Computed values

Q: What does r2SCAN+rVV10 give for trifluoroacetylacetone (enol) adsorbed on Si(100)-(2×1), with one OH and one H on each dimer, and every OH on the same side of the row (coverage 0.85 per nm², reacted: 1 of its O on 1 Si, 1 of its C on 1 Si, inserted into a surface bond, and in the surface 1 Si-Si bond opened) (remark: not checked against measurements; other products may be lower)?
A: The reactive adsorption energy from the gas (negative if exothermic) is -1.19 eV.

Q: What does r2SCAN+rVV10 give for an unsupported (101) nanosheet comprising 8 cationic layers of orthorhombic Pca21-HfO2 (polar axis c, with 1 × (O added as a peroxide) on each face per 36 Å² cell) (remark: not checked against measurements; it may have no barrier to the lower form; only metastable)?
A: The average bond length of 2-fold coordinated O at the positive polar surface is 1.96 Å, the average Bader charge of 2-fold coordinated O on the positive polar surface is -1.21 e, the average bond length of 3-fold coordinated O at the positive polar surface is 2.10 Å, the average Bader charge of 3-fold coordinated O on the positive polar surface is -1.30 e, the mean bond length of peroxide O bound to 1 cation (at the polarization's positive face) is 2.01 Å and the mean Bader charge of peroxide O bound to 1 cation (at the polarization's positive face) is -0.59 e.

Task: estimate the HSE06 on r2SCAN geometries result for an O atom (of a hydroxyl; neighbours Zn at 2.05 Å (which has 5 O), In at 2.15 Å (6 O); H at 0.971 Å; 0.97 Å from the defect) at interstitial H (charge -1; as a hydroxyl; nearest metals Zn at 2.7 Å, In at 2.7 Å, Ga at 3.0 Å, Ga at 3.1 Å and In at 3.2 Å) in low-density a-InGaZnO4 model with ρ = 5.24 g·cm⁻³ (remark: such values missed their lab check; a learned potential made the glass; metals trap two of the electrons, and in HSE06 such forms are almost never as stable as charge +1; includes a lasting rearrangement of the glass).
Answer: C_Q (e²qQ/h) of ¹⁷O -6.35 MHz and quadrupolar asymmetry 0.39

Task: estimate the PBE0-D3(BJ)//ωB97X-D3(BJ) result for gaseous Co(MeCp)(CO)⁺ (quartet, cation of: carbonyl(methylcyclopentadienyl)cobalt) (remark: the doublet is spin-contaminated, so the true gap may differ much; a ground state's spin is unsure).
Answer: change in electronic energy from quartet to doublet 0.13 eV

Q: What does transition-state theory on HSE06-D3(BJ)//r2SCAN+rVV10 give for the reaction SiH4(g) → SiH3* + H* (dissociative adsorption; SiH3 goes to the As atom and H to the Ga atom) at a threefold atom at the trench's edge and the dimer atom that it bears (bare Ga and bare As) on clean GaAs(001)-(2×4)β2 (2.55 nm² cell) (remark: r2SCAN+rVV10 missed its lab check on barriers)?
A: The log10 of the number of barrier crossings per second per free site from the gas at 1 Torr, 400 °C is -1.9, the log10 of the number of barrier crossings per second per free site from the gas at 1 Torr, 550 °C is -1.0, the log10 of the number of barrier crossings per second per free site from the gas at 1 Torr, 700 °C is -0.3, the log10(k/s⁻¹) from the adsorbed state at 400 °C is 3.8, the log10(k/s⁻¹) from the adsorbed state at 550 °C is 5.2 and the log10(k/s⁻¹) from the adsorbed state at 700 °C is 6.2.

Task: estimate the r2SCAN + one-dimensional multiphonon theory with HSE06 coupling result for silver at an interstitial site in 4H-SiC (space group P63mc) (net spin 1 μB at charge 0 and 0 μB at charge -1, in a metastable form at charge -1) (remark: one charge is never the lowest (negative U); such values missed their lab check badly, and real capture can be far faster).
Answer: direct multiphonon-emission cross section for conduction-band electron capture at 300 K, q = 0 1.1e-14 cm²

Q: What does transition-state theory on rev-vdW-DF2//r2SCAN+rVV10 give for bis(ethylbenzene)molybdenum adsorbed on a full inhibitor layer of aniline (bound by aniline + OH* → C6H6N* + H2O; 4.5 per nm²), less one molecule per cell, on a-Al2O3 with a surface OH coverage of 7.2 per nm² (1.11 nm² cell, gas at 10 Pa) (remark: not checked against measurements; one patch of a glass that a learned potential made; the slab has a lower form; with estimated vibrations)?
A: The log10 θ_mol,eq (fractional, non-reactive) at 250 °C is -7.9.

Task: estimate the rev-vdW-DF2 result for the band of the O-H stretch of OH bonded to Si (the higher in wavenumber of 2 such; 2 modes per cell) at the reacting site after the step Hf-O-H* + HfCl4 → Hf-O-HfCl3* + HCl (earlier: HfCl4 binds at O-H and loses Cl as HCl, then H2O replaces the grafted group's Cl with OH, releasing HCl (three times)) on (101)-oriented alpha-cristobalite SiO2 with 4.9 Q3 Si-OH surface sites per nm² (1.6 nm² cell) (remark: the product may have lower forms).
Answer: mean internuclear distance r of the bonds taking part in the stretch 0.974 Å

Task: estimate the HSE06 result for HfO2 (monoclinic, P21/c) with an overall Al cation-site occupancy of 12.5%, a compensating O-site vacancy fraction of 3.12% and dopants filling in sequence consecutive cation planes parallel to the polar phase's ac plane (stress-free, Hf28Al4O62 cell).
Answer: mean static relative permittivity at constant strain 16.1, ε_min^S (static, smallest principal value) 14.1, second-largest principal static permittivity at constant strain 16.4 and largest principal low-frequency dielectric constant, clamped (fixed strain) 17.8

Task: estimate the B3LYP-D4/C-PCM result for the second intermediate in the aqueous cleavage of the Si-O bond of Si(OH)3-OSi(OSiH3)3 (a cluster model of SiO2) by HF (3 further explicit waters, etchant at 1 mol/L, associative path; at this point: adduct).
Answer: Si–O distance to the leaving group 1.674 Å, new Si–F bond length 1.757 Å and angle θ between the newly formed bond and the bond to the leaving group (LG) 90 degrees

Q: What does r2SCAN+rVV10//rev-vdW-DF2 give for Al(N(CH3)2)2F* on IrAl(110) with mixed Al/Ir termination (remark: the same calculation in rev-vdW-DF2 missed its lab check)?
A: The adsorption energy ΔE_ads (exothermic negative) is -3.22 eV and the formation energy (reference states: Al(s), CH4(g), NH3(g), HF(g), H2(g)) is -0.77 eV.

Task: estimate the scalar-relativistic ωB97M-V result for the isolated neutral S–Y diatomic system (lowest electronic state found, head-on collision, by centre-of-mass energy) (remark: not checked against measurements).
Answer: distance of closest approach r0 at E = 1 eV 1.732 Å, distance of closest approach r0 at E = 3 eV 1.675 Å, distance of closest approach r0 at E = 10 eV 1.538 Å, distance of closest approach r0 at E = 30 eV 1.323 Å, distance of closest approach r0 at E = 100 eV 1.043 Å and distance of closest approach r0 at E = 300 eV 0.782 Å

Q: What does ωB97M-V//r2SCAN+rVV10 give for the ligand transfer F* + Hhfac → hfac* + HF, which hands hfac to a top Mg atom (originally bonded to 5 F) on MgF2(110) (1.58 nm² cell) (remark: r2SCAN+rVV10 missed its lab check on barriers; a lower path may exist; the products lie above the transition state; the saddle covers only part of the step)?
A: The transition-state energy relative to the initial state of the path is 0.40 eV and the ETS − E_separated reactants is -0.95 eV.

Task: estimate the r2SCAN ΔSCF result for the complex formed by an oxygen vacancy and fluorine substituting for oxygen in rutile SnO2 (space group P42/mnm) (charge +1, atom: Sn with 4 O at 2.04 to 2.11 Å and 1 F at 2.27 Å, 1.9 Å from the defect) (remark: such values missed their lab check, which had only other elements).
Answer: Sn 3d core-level shift relative to the perfect crystal 0.09 eV, initial-state component of the tin 3d XPS chemical shift, referenced to the defect-free host 0.72 eV and final-state contribution to the Sn 3d core-level shift relative to the perfect crystal -0.63 eV

Task: estimate the a collision-limit estimate on ωB97M(2)//PBE0-D3(BJ) result for the gas-phase reaction InCl2(NMe2) → InCl(NMe2) + Cl (remark: not checked against measurements).
Answer: upper limit of log10 k∞ (k∞ in s⁻¹) at 200 °C -22.7, upper limit of log10 k∞ (k∞ in s⁻¹) at 300 °C -15.5 and upper limit of log10 k∞ (k∞ in s⁻¹) at 400 °C -10.5

Q: What does PBEsol give for a coherent periodic TiO2/HfO2 multilayer in the anatase structure with (001)-oriented layers (1 and 1 cation planes in turn, stress-free, space group C2, the ideal anatase cell's axes a ≤ b) (remark: not checked against measurements; the cell is polar, so this may be a frozen ferroelectric's response)?
A: The ionic contribution to the polarization based on formal charges is 11.0 μC/cm².